DFT results

- Na2GaBSe4 (I-4, #82): r2SCAN meta-GGA distance to the next valence band 0.66 eV
- Ba3GaBi3 (Cmce, #64): r²SCAN+rVV10 distance to the next valence band 0.00 eV
- calcite-type indium(III) borate: r2SCAN meta-GGA distance to the next valence band 0.19 eV
- BaLaAuTe2Se (Cmcm, #63): r²SCAN+rVV10 distance to the next valence band 0.07 eV
- K2AtCl (R-3m, #166): r²SCAN+rVV10 distance to the next valence band 0.00 eV
- ordered Rb0.25K0.75Cl (Pm-3m, #221): r²SCAN+rVV10 distance to the next valence band 0.00 eV
- Rb2AgBaCl5 (Cmc21, #36): r²SCAN+rVV10 distance to the next valence band 0.00 eV
- RbBiH2F8 (P-1): r²SCAN+rVV10 distance to the next valence band 0.08 eV
- BaB2Se4 (Cccm): r²SCAN+rVV10 distance to the next valence band 0.00 eV
- LiTl2SbSe4 (I-4, #82): r²SCAN+rVV10 distance to the next valence band 0.39 eV
- calcium pyroselenite (C2/c, #15): r2SCAN meta-GGA distance to the next valence band 0.11 eV
- Y(ClO4)3 (P63/m, #176): r2SCAN meta-GGA distance to the next valence band 0.00 eV
- FrH2 (C2/m): r²SCAN+rVV10 distance to the next valence band 0.04 eV
- Rb2ScSi4O10F (I4/m): r2SCAN meta-GGA distance to the next valence band 0.00 eV
- RbNa2CuO2 (I4mm, #107): r2SCAN meta-GGA distance to the next valence band 0.00 eV
- Ba5Bi2O9(O2) (C2, #5): r2SCAN meta-GGA distance to the next valence band 0.00 eV
- CsNa2SbBr6 (R3): r²SCAN+rVV10 distance to the next valence band 0.57 eV
- Li3ReH6 (Cmc21, #36): r2SCAN meta-GGA distance to the next valence band 0.07 eV
- TlSeO4 (R-3, #148): r2SCAN meta-GGA distance to the next valence band 0.38 eV
- BiIn3S6 (P21/m): r²SCAN+rVV10 distance to the next valence band 0.16 eV
- BaHfS3 (R-3c): r2SCAN meta-GGA distance to the next valence band 0.06 eV
- KY(SeO3)2 (Pnma, #62): r2SCAN meta-GGA distance to the next valence band 0.09 eV
- BaLaIO6 (P312, #149): r2SCAN meta-GGA distance to the next valence band 0.14 eV
- Li6NBr2Cl (I4/m, #87): r2SCAN meta-GGA distance to the next valence band 0.00 eV
- Zn2Ni3O8 (C2/m, #12): r²SCAN+U distance to the next valence band 0.18 eV
- Cs2CeAc2S6 (C2/m, #12): r²SCAN+rVV10 distance to the next valence band 0.09 eV
- CsCu2BrCl2 (P21/m): r²SCAN+rVV10 distance to the next valence band 0.00 eV
- Ba2ZnP2 (Cmc21, #36): r²SCAN+rVV10 distance to the next valence band 0.41 eV
- KAcTeSe (R3m, #160): r²SCAN+rVV10 distance to the next valence band 0.00 eV
- YAl3Cl12 (P3112, #151): r²SCAN+rVV10 distance to the next valence band 0.00 eV
- CaLaSbTe (R3m, #160): r²SCAN+rVV10 distance to the next valence band 0.00 eV
- C14H14O5 (P-1, #2): r²SCAN+rVV10 distance to the next valence band 0.06 eV